Calculations on the AgInBi (001) surface (No. 71) (film thickness 17.6 Å) with vdW-DF3-opt1 (remark: doubtful: it includes the strain energy of another functional's geometry) yield a specific surface energy of 0.82 J/m2.
Calculations on In3GaAl4Sb8 (No. 6) with HSE06 yield a unit-cell edge length a of 7.726 Å, a b-axis length of 4.455 Å, a lattice parameter c of 14.78 Å, a mass per unit volume of 4.962 g/cm^3, a mean distance to the closest neighbouring atom of 2.694 Å and a conventional-cell β of 100.1 deg.